First-principles data

Compound; Symmetry; Theory; Result
Rb3Mg2HgCl9; P-3m1; r²SCAN + spin-orbit coupling; "spin-orbit-induced spin splitting in the valence band 0.00 meV; valence-band spin-splitting coefficient α 0.00 eV Å; CB spin splitting 0.00 meV; conduction-band spin-splitting coefficient α 0.00 eV Å"
Tl2SnS3; P-1, triclinic; r²SCAN+rVV10; "Sn–S nearest-neighbor distance 2.35 angstrom; Tl–S nearest-neighbor distance 3.01 angstrom"
Sr2Ga5Sn; Cmcm; DFT-r2SCAN; "ε″ (interband, 0.5 eV) 43; ε″ (interband, 0.75 eV) 31; ε″ (interband, 1 eV) 26; ε″ (interband, 1.25 eV) 29; ε″ (interband, 1.5 eV) 29; ε″ (interband, 2 eV) 26"
Nb5AlAs2; I4/mcm, tetragonal; DFT-r2SCAN; "ε″ (interband, 3 eV) 17; ε″ (interband, 5 eV) 11"
K3Cr(O2)4; I-42m, tetragonal; DFT-r2SCAN; "in-plane (ab) hole effective mass 4.0 mₑ; mh* (∥ c) 38 mₑ"
GdCu3Fe4O12; Im-3; r²SCAN+U; "dE_g/dP -6.6 meV/GPa; calculated hydrostatic deformation potential of the gap (dE_g/dlnV) 1.40 eV; calculated direct-gap volume deformation potential aV 1.59 eV; fractional change in magnetic moment per fractional change in volume 0.10; bulk modulus under hydrostatic loading 211 GPa"
Sr4MnF10; I4/m; r²SCAN+U; "avg. Bader charge (Sr) 1.72 e; avg. Bader charge (Mn) 1.69 e; avg. Bader charge (F) -0.85 e"
Rh5Ir; P4/mmm, tetragonal; DFT-r2SCAN; "ε′(633 nm) -38; optical dielectric constant (imaginary part, 633 nm) 36"
PdV2S5; C2/m; DFT-r2SCAN; "fractional change in magnetic moment per fractional change in volume 3.34; bulk modulus under hydrostatic loading 47.0 GPa"
LiAgPuO4; Imma, orthorhombic; r²SCAN+U; E_f -2.0 eV/atom
Ca3Zn4Ga2; C2/m, monoclinic; DFT-r2SCAN; "PDOS(EF) of calcium 3d orbitals per eV per atom of Ca 0.42; PDOS(EF) of zinc 3d orbitals per eV per atom of Zn 0.008; PDOS(EF) of gallium 4s orbitals per eV per atom of Ga 0.016; PDOS(EF) of gallium 4p orbitals per eV per atom of Ga 0.60"
AgCuZrTe3; C2/m, monoclinic; r²SCAN+rVV10; average volume per atom 27 Å^3/atom
Ba2Pd4InGa3; P-4m2; DFT-r2SCAN; "11 component of the elastic stiffness tensor in Voigt notation 102 GPa; 12 component of the elastic stiffness tensor in Voigt notation 55.0 GPa; 13 component of the elastic stiffness tensor in Voigt notation 63.2 GPa; 33 component of the elastic stiffness tensor in Voigt notation 91.9 GPa; 44 component of the elastic stiffness tensor in Voigt notation 26.4 GPa; 66 component of the elastic stiffness tensor in Voigt notation 7.1 GPa"
C12H12Cl2N2O4S; P-1, triclinic; r²SCAN+rVV10; energy offset between the first and second valence bands 0.00 eV
Cs2Mg2Te2Se; C2/m, monoclinic; r²SCAN+rVV10; "calculated Eg (direct) 2.87 eV; calculated fundamental gap including spin–orbit effects 2.78 eV"
CaPd6Cu6; Immm, orthorhombic; DFT-r2SCAN; "ε″ (interband, 3 eV) 13; ε″ (interband, 5 eV) 4.8"